Relaxed structures from a DFT study of Na on Cu's site next to Zn on Cu's site in Cu2O (Pn-3m)

They can include metastable forms, forms that only their symmetry keeps from distorting, and reference structures, such as a clean host or a free molecule. Many lattices were held, and may come from another functional. Learned potentials proposed many of the starting structures, and made any amorphous part.

A supercell with the defect (78 Cu, 1 Na, 40 O and 1 Zn atoms, charge +1), relaxed in r2SCAN:
120
Lattice="-8.494 4.247 8.494 8.494 -8.494 4.247 8.494 4.247 8.494" pbc="T T T"
Cu 2.232 0.095 2.233
O 3.187 -1.135 3.199
Cu 6.281 -6.277 4.247
Cu 4.237 -0.059 4.248
Na 8.425 -8.436 4.312
Cu 4.233 -4.234 4.251
Cu 2.098 -2.162 4.258
Cu 0.003 0.001 4.269
Cu -2.136 2.125 4.264
Cu 2.162 2.141 4.291
O 5.313 -3.18 5.301
O 5.262 1.048 5.298
O -3.201 1.067 5.324
O 1.071 1.068 5.321
Cu 6.32 -0.056 6.324
Cu 6.367 -4.249 6.36
Cu 4.246 -2.13 6.367
Cu -2.127 0.005 6.37
Cu 2.118 0 6.385
Cu -4.268 2.131 6.374
Cu -0.001 2.123 6.375
Cu 4.19 2.115 6.362
Cu 8.63 -6.252 6.504
O 7.323 3.027 7.281
O -1.065 -1.063 7.421
O 3.175 -1.083 7.431
O 7.437 -1.064 7.379
O -5.334 3.198 7.431
O -1.071 3.193 7.418
O 3.17 3.2 7.445
O 7.403 -5.284 7.464
Cu 6.254 2.053 8.406
Cu 4.254 -4.236 8.488
Cu 8.476 -4.224 8.512
Cu 2.11 -2.143 8.493
Cu 6.378 -2.106 8.471
Cu 10.627 -2.126 8.492
Cu -0.002 -0.009 8.485
Cu 4.215 -0.018 8.508
Cu 8.483 -0.016 8.468
Cu -2.122 2.126 8.476
Cu 2.109 2.125 8.49
Cu 4.241 4.251 8.505
O 5.321 -3.17 9.536
O 1.059 1.05 9.545
O -3.17 1.055 9.536
O 9.513 1.086 9.518
O 1.037 -3.193 9.567
O 9.558 -3.171 9.557
O 5.268 1.046 9.576
Cu -0.013 -2.043 10.548
Cu 2.196 -4.215 10.554
Cu 6.37 -4.235 10.604
Cu 10.604 -4.234 10.629
Cu 4.262 -2.114 10.601
Cu 8.487 -2.123 10.613
Cu 12.714 -2.065 10.646
Cu -2.118 0.005 10.616
Cu 2.125 0.005 10.613
Cu 6.358 -0.001 10.62
Cu 10.573 0.032 10.6
Cu -4.247 2.096 10.594
Cu -0.007 2.11 10.597
Cu 4.227 2.129 10.634
Cu -2.114 4.228 10.591
Cu 2.118 4.241 10.619
Cu 8.473 2.054 10.69
Cu 6.287 4.241 10.716
O -1.064 -1.057 11.688
O 7.425 -1.063 11.67
O 3.225 -1.027 11.654
O 11.629 -1.011 11.685
O -1.057 3.175 11.664
O 3.174 3.195 11.697
O 7.433 3.189 11.691
Cu 8.494 -4.252 12.726
Cu 4.246 -4.243 12.736
Cu 6.374 -2.129 12.736
Cu 10.602 -2.112 12.736
Cu 0.014 -0.006 12.75
Cu 4.282 0.014 12.739
Cu 8.48 -0.012 12.744
Cu -2.12 2.113 12.722
Cu 0.093 4.186 12.681
Cu -2.177 6.329 12.692
Cu 2.13 2.111 12.75
Cu 6.391 2.12 12.768
Cu 4.245 4.247 12.755
Cu 2.251 -2.015 12.853
O 5.317 -3.189 13.801
O 9.564 -3.201 13.788
O 13.828 -3.197 13.801
O 1.1 1.03 13.817
O 5.341 1.049 13.828
O 9.537 1.033 13.824
O 1.08 5.306 13.794
O 1.239 -3.017 13.974
Zn -0.404 6.111 14.582
Cu 8.505 -2.142 14.848
Cu 4.293 -2.114 14.893
Cu 12.763 -2.126 14.855
Cu 2.183 0.008 14.906
Cu 6.384 -0.031 14.888
Cu 10.621 -0.015 14.869
Cu 0.024 2.094 14.855
Cu 4.265 2.106 14.878
Cu 8.486 2.115 14.866
Cu 2.147 4.239 14.861
O 7.445 -1.108 15.944
O 11.703 -1.064 15.917
O 3.197 3.175 15.923
O 3.248 -1.052 15.978
Cu 10.64 -2.123 16.972
Cu 4.265 0.05 17.026
Cu 8.493 -0.004 16.973
Cu 6.373 2.154 17.004
Cu 4.25 4.249 16.977
Cu 2.194 6.312 16.997
O 5.297 1.134 18.088
Cu 6.266 -0.067 19.07
